Within GGA-PBEsol, CdIn2 (C2/m) is found to have a unit-cell parameter a of 5.668 Å, a cell length b of 3.369 Å, a unit-cell edge length c of 7.605 Å, a density ρ of 7.823 g/cm^3, a mean nearest-neighbour distance of 3.137 Å and a β angle of the conventional unit cell of 91.02 degrees. Within HSE06@PBE, the (111) surface of vacancy-ordered double perovskite K2PtBr6 (Fm-3m) (12.2 Å film) is found to have a VBM depth below vacuum of 7.11 eV. Within GGA-PBEsol, the (11-20) surface plane of Ga5PAs2Sb2 (R3m) (6.2 Å thick layer) is found to have a VBM depth below vacuum of 4.91 eV. CdZn4S4Te (R3m) was studied in Stillinger-Weber (force field), where its bulk modulus K equals 96 GPa. Sn substituting for B in B2S2Te (I41md) (1 in 12) was studied in GGA-PBE (remark: doubtful: the moment doesn't fit the electron count, so bands are partly filled on this k-mesh), where its total magnetic moment per cell equals 0.868 μ_B and its maximum local spin moment equals 0.149 μ_B. Within GGA-PBE, bismuth on the tin site in Au2In3Sn (R3m) (on 1 of 4 sublattice sites) (remark: doubtful: it includes the strain energy of another functional's geometry) is found to have an energy of substitution of 0.34 eV. A film with its surfaces parallel to the (100) planes of GaSb (gallium antimonide) (approx. thickness 11 Å, Bi instead of the outermost Sb) was studied in rev-vdW-DF2, where its density of states within about 0.2 eV of the Fermi energy equals 0.335 states/eV per atom. A two-dimensional crystal of BiSb3S3Te3 (Cm) (2-layer) was studied in PBE+D3(BJ) (remark: doubtful), where its VBM depth below vacuum equals 4.33 eV. Oxygen on the carbon site in TaNbCN (P3m1) (on 1 of 9 sublattice sites) was studied in GGA-PBEsol, where its density of states within about 0.4 eV of the Fermi energy equals 0.432 states/eV per atom. Within MACE-MPA-0 (machine-learned potential), LaScTa2O8 (Cm) is found to have a formation energy of -3.33 eV/atom. thortveitite-type indium disilicate was studied in GGA-PBEsol, where its formation energy equals -2.35 eV/atom. Within optB88-vdW, a neutral missing platinum atom in 1T-PtSSe (supercell size: 27 atoms, reference: pure elements) (remark: doubtful: it includes the strain energy of another functional's geometry) is found to have an E_form of 2.16 eV.